Simulation summary

| Crystal | Space group | Theory | Average Tl Bader charge [e] | Average Sc Bader charge [e] | Average Ge Bader charge [e] | Average Cl Bader charge [e] |
|---|---|---|---|---|---|---|
| Cl6 Ge1 Sc1 Tl1 | P312 | r²SCAN+rVV10 | 0.80 | 2.01 | 1.21 | -0.67 |